Crystal, System, Method, Remark, Lower limit of log10 of the uptake rate on NH-covered TiN over that on SiOCH (150 °C), Upper limit of log10 of the uptake rate on NH-covered TiN over that on SiOCH (150 °C)
"TiN(111), with a full layer of NH in the places of the next N versus methylated amorphous SiO2 (a model of SiOCH), with 2.8 Si-CH3 and 1.4 OH per nm²", "initial uptake of bis(ethylcyclopentadienyl)ruthenium after the inhibitor (dimethylamino)trimethylsilane (100 Pa; a layer with a one-molecule gap in each cell wherever it stays, which leaves SiOCH with none), precursor at 10 Pa", transition-state theory on rev-vdW-DF2//r²SCAN+rVV10 (no better than guessing on published processes), "this method missed its lab check on sticking probabilities; first steps on ideal surfaces, not a film's selectivity; one patch of a glass that a learned potential made; the limits are for a further step that takes 1 s or no time; the slab may have a lower form; this approach missed its lab check on selectivity; uptake on NH-covered TiN may be too low; uptake on SiOCH may be too high", -11.0, -8.1